With r2SCAN+U, we obtain for FeV(PO4)2F2 in #2 (calculated at 600 K) a median heat-carrier speed in the least thermally conductive direction of 1.7 km/s and a κ-weighted median phonon lifetime for transport along the least conductive direction of 1.3 ps.

Calculations on W3MoTe6Se2 in P-6m2 (at 600 K) with r2SCAN+rVV10 yield a median heat-carrier speed in the least thermally conductive direction of 1.3 km/s and a κ-weighted median phonon lifetime for transport along the least conductive direction of 110 ps.

Calculations on orthorhombic GeS (calculated at 600 K) with r2SCAN+rVV10 yield a median heat-carrier speed in the least thermally conductive direction of 1.5 km/s and a κ-weighted median phonon lifetime for transport along the least conductive direction of 11 ps.

Calculations on CsLaZnTe3 in Cmcm (at 300 K) with r2SCAN+rVV10 yield a median velocity of phonons carrying heat along the best-conducting direction of 1.2 km/s and a median lifetime of heat-carrying phonons along the direction of highest thermal conductivity of 9.5 ps.

Calculations on AgTeO4 in #14 (calculated at 300 K) with r2SCAN yield a median velocity of phonons carrying heat along the best-conducting direction of 2.4 km/s and a median lifetime of heat-carrying phonons along the direction of highest thermal conductivity of 19 ps.

With r2SCAN, we obtain for HgGa4As4S in R3m (at 300 K) a median heat-carrier speed in the least thermally conductive direction of 1.5 km/s and a κ-weighted median phonon lifetime for transport along the least conductive direction of 25 ps.

With r2SCAN+rVV10, we obtain for K2SrCeSe4 in P2/m (at 600 K) a median velocity of phonons carrying heat along the best-conducting direction of 1.4 km/s and a median lifetime of heat-carrying phonons along the direction of highest thermal conductivity of 5.0 ps.

With r2SCAN, we obtain for Rb2Ti6O13 in #12 (calculated at 300 K) a median velocity of phonons carrying heat along the best-conducting direction of 2.5 km/s and a median lifetime of heat-carrying phonons along the direction of highest thermal conductivity of 4.6 ps.

With r2SCAN+rVV10, we obtain for BiScS2 in #1 (calculated at 300 K) a median velocity of phonons carrying heat along the best-conducting direction of 2.0 km/s and a median lifetime of heat-carrying phonons along the direction of highest thermal conductivity of 2.8 ps.

With r2SCAN+rVV10, we obtain for ReO3F in #13 (calculated at 300 K) a median heat-carrier speed in the least thermally conductive direction of 0.93 km/s and a κ-weighted median phonon lifetime for transport along the least conductive direction of 11 ps.

With r2SCAN+rVV10, we obtain for GeP in R3m (at 600 K) a median velocity of phonons carrying heat along the best-conducting direction of 2.4 km/s and a median lifetime of heat-carrying phonons along the direction of highest thermal conductivity of 23 ps.

With r2SCAN+rVV10, we obtain for Cu3Mg(OH)6Cl2 in #164 (calculated at 300 K) a median heat-carrier speed in the least thermally conductive direction of 1.9 km/s and a κ-weighted median phonon lifetime for transport along the least conductive direction of 12 ps.

With r2SCAN, we obtain for Ca2GaRhO5 in #36 (calculated at 600 K) a median heat-carrier speed in the least thermally conductive direction of 2.2 km/s and a κ-weighted median phonon lifetime for transport along the least conductive direction of 4.1 ps.

Calculations on In6Se7 in #11 (calculated at 300 K) with r2SCAN+rVV10 yield a median heat-carrier speed in the least thermally conductive direction of 1.2 km/s and a κ-weighted median phonon lifetime for transport along the least conductive direction of 14 ps.

With r2SCAN, we obtain for Au2InGaO6 in #15 (calculated at 300 K) a median heat-carrier speed in the least thermally conductive direction of 1.4 km/s and a κ-weighted median phonon lifetime for transport along the least conductive direction of 4.8 ps.

Calculations on Sr3BiN in #194 (calculated at 600 K) with r2SCAN+rVV10 yield a median heat-carrier speed in the least thermally conductive direction of 1.4 km/s and a κ-weighted median phonon lifetime for transport along the least conductive direction of 5.3 ps.

With r2SCAN, we obtain for La2CuTiS5 in #36 (calculated at 300 K) a median heat-carrier speed in the least thermally conductive direction of 1.9 km/s and a κ-weighted median phonon lifetime for transport along the least conductive direction of 19 ps.

Calculations on AgGa5Se4S4 in #111 (calculated at 600 K) with r2SCAN yield a median velocity of phonons carrying heat along the best-conducting direction of 1.4 km/s and a median lifetime of heat-carrying phonons along the direction of highest thermal conductivity of 5.5 ps.

Calculations on Ca2TaWN5 in #36 (calculated at 300 K) with r2SCAN yield a median velocity of phonons carrying heat along the best-conducting direction of 2.2 km/s and a median lifetime of heat-carrying phonons along the direction of highest thermal conductivity of 3.6 ps.

With r2SCAN+rVV10, we obtain for Cs2UO2Se2 in #12 (calculated at 600 K) a median velocity of phonons carrying heat along the best-conducting direction of 1.1 km/s and a median lifetime of heat-carrying phonons along the direction of highest thermal conductivity of 3.2 ps.

Calculations on V2O3F in #38 (calculated at 600 K) with r2SCAN+U yield a median heat-carrier speed in the least thermally conductive direction of 2.5 km/s and a κ-weighted median phonon lifetime for transport along the least conductive direction of 2.4 ps.

Calculations on SrGa2SnO6 in #148 (calculated at 300 K) with r2SCAN yield a median heat-carrier speed in the least thermally conductive direction of 2.4 km/s and a κ-weighted median phonon lifetime for transport along the least conductive direction of 15 ps.

With r2SCAN+U, we obtain for alpha-CaCr2O4 (calculated at 600 K) a median heat-carrier speed in the least thermally conductive direction of 3.0 km/s and a κ-weighted median phonon lifetime for transport along the least conductive direction of 6.0 ps.

Calculations on AgInW2O8 in #15 (calculated at 300 K) with r2SCAN yield a median heat-carrier speed in the least thermally conductive direction of 1.6 km/s and a κ-weighted median phonon lifetime for transport along the least conductive direction of 12 ps.

With r2SCAN+rVV10, we obtain for NiPtS4 in #10 (calculated at 600 K) a median heat-carrier speed in the least thermally conductive direction of 1.1 km/s and a κ-weighted median phonon lifetime for transport along the least conductive direction of 32 ps.

Calculations on NaMnP in P4/nmm (at 600 K) with r2SCAN yield a median velocity of phonons carrying heat along the best-conducting direction of 2.4 km/s and a median lifetime of heat-carrying phonons along the direction of highest thermal conductivity of 3.9 ps.

With r2SCAN+rVV10, we obtain for NaDySe2 in #166 (calculated at 600 K) a median velocity of phonons carrying heat along the best-conducting direction of 1.4 km/s and a median lifetime of heat-carrying phonons along the direction of highest thermal conductivity of 5.3 ps.

With r2SCAN, we obtain for AlSbO4 in Cmmm (at 300 K) a median heat-carrier speed in the least thermally conductive direction of 3.2 km/s and a κ-weighted median phonon lifetime for transport along the least conductive direction of 18 ps.

Calculations on KNdTe4 in #125 (calculated at 300 K) with r2SCAN+rVV10 yield a median heat-carrier speed in the least thermally conductive direction of 0.97 km/s and a κ-weighted median phonon lifetime for transport along the least conductive direction of 16 ps.

Calculations on CN in Pnnm (at 300 K) with r2SCAN yield a median velocity of phonons carrying heat along the best-conducting direction of 8.3 km/s and a median lifetime of heat-carrying phonons along the direction of highest thermal conductivity of 29 ps.

With r2SCAN, we obtain for LiBeBO3 in #2 (calculated at 600 K) a median velocity of phonons carrying heat along the best-conducting direction of 3.6 km/s and a median lifetime of heat-carrying phonons along the direction of highest thermal conductivity of 3.9 ps.

With r2SCAN, we obtain for AgPtIrO6 in #163 (calculated at 600 K) a median heat-carrier speed in the least thermally conductive direction of 1.3 km/s and a κ-weighted median phonon lifetime for transport along the least conductive direction of 8.9 ps.